Simulation summary

According to HSE06 + SOC, an AlGaN (Al fraction 0.1875)/AlN heterostructure, pseudomorphic on Al₀.₇₅Ga₀.₂₅N(101̄0) has a conduction band offset of the second layer with respect to the first layer of 1.02 eV, a calculated Eg(first layer) of 3.79 eV and a calculated Eg(second layer) of 5.57 eV. According to HSE06 + SOC, an InAlAs (In fraction 0.75)/In₀.₂₅Al₀.₇₅As₀.₃₇₅Sb₀.₆₂₅ heterostructure, pseudomorphic on In₀.₇₅Al₀.₂₅As(001) has a conduction band offset of the second layer with respect to the first layer of 0.967 eV, a valence band offset of the first layer with respect to the second layer of -0.366 eV, a calculated Eg(first layer) of 0.851 eV and a calculated Eg(second layer) of 1.45 eV. According to HSE06 + SOC, an InGaSb (In fraction 0.625)/AlSb heterostructure, pseudomorphic on In₀.₂₅Al₀.₇₅Sb(001) has a conduction band offset of the second layer with respect to the first layer of 0.711 eV, a valence band offset of the first layer with respect to the second layer of 0.483 eV, a calculated Eg(first layer) of 0.177 eV and a calculated Eg(second layer) of 1.37 eV. At the HSE06 + SOC level, an InGaAs (In fraction 0.5625)/In₀.₆₈₇₅Al₀.₃₁₂₅As₀.₃₁₂₅P₀.₆₈₇₅ heterostructure, pseudomorphic on InP(001) shows a conduction band offset of the second layer with respect to the first layer of 0.581 eV, a valence band offset of the first layer with respect to the second layer of 0.411 eV, a calculated Eg(first layer) of 0.601 eV and a calculated Eg(second layer) of 1.59 eV. At the HSE06 + SOC level, an InGaAs (In fraction 0.875)/In₀.₂₅Al₀.₇₅As₀.₆₈₇₅Sb₀.₃₁₂₅ heterostructure, pseudomorphic on GaSb(001) shows a conduction band offset of the second layer with respect to the first layer of 1.01 eV, a valence band offset of the first layer with respect to the second layer of 0.000731 eV, a calculated Eg(first layer) of 0.218 eV and a calculated Eg(second layer) of 1.23 eV. At the HSE06 + SOC level, a GaAsP (P fraction 0.5)/ZnSe heterostructure, pseudomorphic on Ge(110) (remark: this method failed a lab check: barrier for electrons) shows a conduction band offset of the second layer with respect to the first layer of -0.0970 eV. According to a dielectric-dependent hybrid + SOC, a PbHf₀.₂₅Ge₀.₇₅O₃/NaSbO₃ heterostructure, pseudomorphic on LSAT(001) (remark: this method failed a lab check: barrier for electrons) has a conduction band offset of the second layer with respect to the first layer of -1.19 eV. At the HSE06 + SOC level, an In₀.₂₅Ga₀.₇₅As₀.₃₁₂₅P₀.₆₈₇₅/In₀.₂₅Al₀.₆₈₇₅Ga₀.₀₆₂₅P heterostructure, pseudomorphic on GaAs(001) shows a conduction band offset of the second layer with respect to the first layer of -0.178 eV, a valence band offset of the first layer with respect to the second layer of 0.510 eV, a calculated Eg(first layer) of 1.71 eV and a calculated Eg(second layer) of 2.04 eV.